MoVTe4 [P-6m2] | SCAN | largest on-site spin moment: 1.311 μ_B
stannite-type CuMn2InSe4, (001) biaxial strain, ε = -0.75% | r2SCAN | largest on-site spin moment: 4.349 μ_B | ΔE vs. the undeformed cell: 0.467 meV per atom | average in-plane stress (σxx + σyy)/2 (tensile > 0): -0.408 GPa
CdLa2VO6 [R-3, #148], at the lattice parameters of MgLa2VO6 | r2SCAN | largest on-site spin moment: 0.800 μ_B
MnCr2Se4 [P-1], -3% biaxial strain in the (001) plane, other dimensions held | LDA | largest on-site spin moment: 4.032 μ_B
VInF3 [Pm-3m, #221] | HSE06 | largest on-site spin moment: 2.453 μ_B
MoCl3 [R-3c] | LDA (remark: not the ground state; doubtful: a missing or small moment may come from starting with too little spin, or none) | largest on-site spin moment: 0.000 μ_B
L12 TiCo3 | PBEsol (remark: doubtful: the run may have ended in a false, metastable or unconverged electronic or spin state) | largest on-site spin moment: 0.948 μ_B
manganous oxide (MnO) [Cmc21, #36], -3% (001) biaxial strain, out-of-plane dimension fixed | LDA+U | largest on-site spin moment: 4.407 μ_B | ΔE vs. the undeformed cell: 20.59 meV per atom | average in-plane stress (σxx + σyy)/2 (tensile > 0): -8.710 GPa; vs expt.: unstrained MnO (Fm-3m): ordered moment = 5 μB (for Mn, neutron diffraction)
LiFeHf2O6 [R3] | PBEsol+SOC | largest on-site spin moment: 3.996 μ_B | maximum absolute m_orb over all atomic sites: 0.016 μ_B
Gd3RbK2S6 [C2/m, #12] | PBEsol+U | largest on-site spin moment: 6.867 μ_B
sodium manganese trichloride (NaMnCl3) [R-3, #148], (11-20) biaxial strain, ε = -1.5% | optB86b-vdW | largest on-site spin moment: 4.434 μ_B
MgLa2VO6 [R-3, #148] | MS-PBEl | largest on-site spin moment: 0.936 μ_B